{"compound": "CaAsF₅", "space_group": "P2₁/c", "method": "r2SCAN shifted to the HSE06 gap", "n(589 nm) at 30° from the a axis": 1.54, "index of refraction for b-polarized light (589 nm)": 1.58, "refractive index at 16° from [001] at a wavelength of 589 nm": 1.58}
{"compound": "TaNbMnB4", "space_group": "Imm2", "method": "r2SCAN meta-GGA", "volume [Å^3/atom]": 9.7}
{"compound": "C₁₂H₁₈O₇", "space_group": "P1̄", "method": "r2SCAN+rVV10", "volume [Å^3/atom]": 8.8}
{"compound": "Na₃CuO₂", "space_group": "Ibam", "method": "HSE06 hybrid DFT", "theoretical minimum direct band gap [eV]": 2.70, "theoretical band gap including spin-orbit coupling [eV]": 2.52}
{"compound": "HfCoRhPt", "space_group": "Pmmm", "method": "r2SCAN meta-GGA", "magnetization [T]": 0.33, "spin polarisation at the Fermi level [%]": -67}
{"compound": "C26H26Br2O2P2", "space_group": "P-1", "method": "HSE06 hybrid DFT", "theoretical electronic band gap [eV]": 4.29}
{"compound": "Cu2Ga3Al", "space_group": "P-4m2", "method": "r2SCAN meta-GGA", "remark": "metallic, and in good metals electrons carry most of the heat", "ratio of bulk modulus to shear modulus": 2.29, "longitudinal elastic wave velocity (vl) [km/s]": 4.90, "transverse sound velocity [km/s]": 2.58, "average elastic wave velocity vm [km/s]": 2.88, "Debye temperature TD [K]": 342, "minimum lattice thermal conductivity κ_min [W m⁻¹ K⁻¹]": 0.89}
{"compound": "C₇H₁₃N₃O₃", "space_group": "P2₁", "method": "r2SCAN+rVV10", "mean C Bader volume [Å^3]": 7.2, "mean H Bader volume [Å^3]": 5.3, "mean O Bader volume [Å^3]": 17.1, "mean N Bader volume [Å^3]": 14.8}